Calculated properties

At the PET-OMAD-S (machine-learned potential) level, Ga2AlB2P5 (space group R3m, no. 160) (R3m ordered phase, 36% dissimilar pairs) shows an energy relative to the R3m order with 14% unlike pairs of 4.401 meV/atom.
At the B3LYP+SOC level, Mg3Hg4Se7 (space group R3m, no. 160) (R3m ordered phase, 29% dissimilar pairs) (remark: doubtful: it includes the strain energy of another functional's geometry) shows an energy relative to the R3m order with 14% unlike pairs of 0.667 meV/atom.